Computed values

A neutral vacant tellurium site (site 2 of 3) in Hf1 Pt3 Se5 Te3 (P3m1, No. 156) (supercell of 36 atoms) was studied in r2SCAN+D3(BJ), where its mean outward shift of the defect site's first shell of neighbours equals 0.253 Å and its largest shift of a host atom equals 0.281 Å.
A neutral iridium antisite on the bismuth site in iridium bismuth oxide (IrBiO4) (P-1, No. 2) (supercell of 36 atoms) was studied in r²SCAN, where its mean outward shift of the defect site's first shell of neighbours equals -0.045 Å and its largest shift of a host atom equals 0.286 Å.
Within r2SCAN+rVV10, a neutral vacant sulfur site (site 2 of 5) in Mo1 S5 Te3 W3 (Pm, No. 6) (supercell of 24 atoms) is found to have a mean outward shift of the defect site's first shell of neighbours of -0.004 Å and a largest shift of a host atom of 0.069 Å.
A neutral vacant niobium site (next to 12 Fe and 4 Nb) in Nb-Fe-Co-Al compound Nb3Fe7CoAl (P3m1, No. 156) (supercell of 36 atoms) was studied in r²SCAN (remark: not the ground state), where its mean outward shift of the defect site's first shell of neighbours equals -0.032 Å and its largest shift of a host atom equals 0.144 Å.
Within r²SCAN, a neutral Nb vacancy in ScNbPd6 (P4/mmm) (32-atom cell) is found to have a mean outward shift of the defect site's first shell of neighbours of 0.011 Å and a largest shift of a host atom of 0.033 Å.
A neutral cobalt antisite on the tantalum site (next to 12 Co, 3 Ta and 1 Ti) in Ti-Ta-Co-Cu compound TiTa3Co7Cu (P3m1, No. 156) (supercell of 36 atoms) was studied in r²SCAN (remark: doubtful), where its mean outward shift of the defect site's first shell of neighbours equals -0.043 Å and its largest shift of a host atom equals 0.174 Å.
A neutral lead antisite on the tellurium site (site 1 of 2) in Cd1 Pb3 Se1 Te3 (Pmmm, No. 47) (supercell of 32 atoms) was studied in r²SCAN, where its mean outward shift of the defect site's first shell of neighbours equals 0.022 Å and its largest shift of a host atom equals 0.166 Å.
Within r²SCAN, a neutral In-on-As antisite (site 2 of 5) in In7GaAs5Sb3 (R3m) (48-atom cell) is found to have a mean outward shift of the defect site's first shell of neighbours of 0.099 Å and a largest shift of a host atom of 0.185 Å.
Within r²SCAN, a neutral cesium antisite on the potassium site in Cs-K-In-Pb compound CsKIn2Pb2 (P4mm, No. 99) (supercell of 24 atoms) is found to have a mean outward shift of the defect site's first shell of neighbours of 0.015 Å and a largest shift of a host atom of 0.055 Å.
Within r²SCAN, a neutral vacant tantalum site (8-fold site) in N1 Si3 Ta5 (P63/mcm, No. 193) (supercell of 36 atoms) is found to have a mean outward shift of the defect site's first shell of neighbours of -0.124 Å and a largest shift of a host atom of 0.146 Å.
Within r²SCAN, a neutral vacant copper site in Ba-Pd-Cu compound BaPd2Cu3 (P6/mmm, No. 191) (supercell of 36 atoms) is found to have a mean outward shift of the defect site's first shell of neighbours of 0.091 Å and a largest shift of a host atom of 0.181 Å.
Within r2SCAN+D3(BJ), a neutral vacant fluorine site (site 3 of 3) in palladium fluoride (PdF5) (C2/c, No. 15) (supercell of 36 atoms) is found to have a mean outward shift of the defect site's first shell of neighbours of 0.028 Å and a largest shift of a host atom of 0.153 Å.
A neutral vacant aluminum site (11-fold site) in Ir-Al compound Ir3Al4 (R-3m, No. 166) (supercell of 28 atoms) was studied in r²SCAN, where its mean outward shift of the defect site's first shell of neighbours equals -0.009 Å and its largest shift of a host atom equals 0.093 Å.
Within HSE, a neutral vacant titanium site in calcium lead titanium oxide (CaPbTi2O6) (Amm2, No. 38) (supercell of 30 atoms) is found to have a mean outward shift of the defect site's first shell of neighbours of 0.404 Å and a largest shift of a host atom of 1.227 Å.
Within r²SCAN, a neutral Y-on-Sc antisite in YScO2 (R-3m) (28-atom cell) is found to have a mean outward shift of the defect site's first shell of neighbours of 0.132 Å and a largest shift of a host atom of 0.132 Å.
A neutral Ru vacancy in Hf3Ru2Ir (P4/mmm) (24-atom cell) was studied in r²SCAN, where its mean outward shift of the defect site's first shell of neighbours equals -0.049 Å and its largest shift of a host atom equals 0.079 Å.
A neutral Ga-on-B antisite (site 1 of 3) in GaBP2 (Pm) (24-atom cell) was studied in r²SCAN, where its mean outward shift of the defect site's first shell of neighbours equals 0.193 Å and its largest shift of a host atom equals 0.236 Å.
A neutral vacant nickel site (4-fold site) in yttrium nickel iridium germanide (Y2Ni3IrGe4) (P-4m2, No. 115) (supercell of 30 atoms) was studied in r²SCAN, where its mean outward shift of the defect site's first shell of neighbours equals -0.090 Å and its largest shift of a host atom equals 0.120 Å.
A neutral chromium antisite on the tellurium site in chromium nickel telluride (CrNi3Te4) (P-43m, No. 215) (supercell of 32 atoms) was studied in GGA-PBEsol, where its mean outward shift of the defect site's first shell of neighbours equals -0.233 Å and its largest shift of a host atom equals 0.293 Å.
Within r2SCAN+D3(BJ), a neutral vacant chlorine site in Br5 Cl1 Zr2 (Amm2, No. 38) (supercell of 32 atoms) is found to have a mean outward shift of the defect site's first shell of neighbours of 0.215 Å and a largest shift of a host atom of 0.217 Å.
Within r²SCAN, a neutral vacant zinc site (site 1 of 2) in magnesium zinc oxide (MgZn3O4) (Cmcm, No. 63) (supercell of 32 atoms) is found to have a mean outward shift of the defect site's first shell of neighbours of 0.227 Å and a largest shift of a host atom of 0.304 Å.
A neutral vacant carbon site (site 2 of 2) in zirconium niobium carbide (Zr5NbC6) (C2/m, No. 12) (supercell of 36 atoms) was studied in r²SCAN, where its mean outward shift of the defect site's first shell of neighbours equals 0.088 Å and its largest shift of a host atom equals 0.150 Å.
A neutral arsenic antisite on the antimony site in As1 Hf4 P1 Sb2 (P-3m1, No. 164) (supercell of 32 atoms) was studied in r²SCAN, where its mean outward shift of the defect site's first shell of neighbours equals -0.110 Å and its largest shift of a host atom equals 0.121 Å.
Within r²SCAN, a neutral vacant iridium site (site 1 of 3) in lanthanum iridium boride (La2Ir5B4) (Fmmm, No. 69) (supercell of 33 atoms) is found to have a mean outward shift of the defect site's first shell of neighbours of -0.023 Å and a largest shift of a host atom of 0.049 Å.
A neutral rhodium antisite on the cobalt site (next to 4 Al, 4 Co, 2 Ni and 2 Rh) in Rh-Co-Ni-Al compound RhCo6Ni2Al3 (Fmmm, No. 69) (supercell of 36 atoms) was studied in r²SCAN (remark: doubtful: the cells may differ in a second way, such as a distortion that only some of them made, so their differences needn't come from the stated change), where its mean outward shift of the defect site's first shell of neighbours equals 0.035 Å and its largest shift of a host atom equals 0.367 Å.
A neutral vacant barium site (12-fold site) in barium strontium tantalum oxide (Ba3SrTa2O9) (P63/m, No. 176) (supercell of 30 atoms) was studied in r²SCAN, where its mean outward shift of the defect site's first shell of neighbours equals 0.089 Å and its largest shift of a host atom equals 0.198 Å.
Within r2SCAN+D3(BJ), a neutral Ta vacancy in TaNbW2S8 (P-6m2) (48-atom cell) is found to have a mean outward shift of the defect site's first shell of neighbours of 0.038 Å and a largest shift of a host atom of 0.078 Å.
Within r²SCAN, a neutral Zr-on-Ta antisite in ZrTa2 (Fd-3m) (24-atom cell) is found to have a mean outward shift of the defect site's first shell of neighbours of 0.077 Å and a largest shift of a host atom of 0.094 Å.
Within r²SCAN, a neutral vacant antimony site (5-fold site) in calcium rhodium indium antimonide (Ca2Rh4InSb3) (P-4m2, No. 115) (supercell of 30 atoms) is found to have a mean outward shift of the defect site's first shell of neighbours of -0.104 Å and a largest shift of a host atom of 0.145 Å.
Within r²SCAN, a neutral vacant oxygen site (3-fold site) in sodium lithium iridium oxide (Na2Li2IrO4) (C2/m, No. 12) (supercell of 27 atoms) is found to have a mean outward shift of the defect site's first shell of neighbours of -0.073 Å and a largest shift of a host atom of 0.136 Å.
A neutral vacant zinc site in Pt-Pd-Zn compound Pt9Pd2Zn (P4/mmm, No. 123) (supercell of 48 atoms) was studied in r²SCAN, where its mean outward shift of the defect site's first shell of neighbours equals -0.038 Å and its largest shift of a host atom equals 0.042 Å.
A neutral Al-on-As antisite in In3AlP2As2 (C2) (32-atom cell) was studied in r²SCAN, where its mean outward shift of the defect site's first shell of neighbours equals 0.062 Å and its largest shift of a host atom equals 0.177 Å.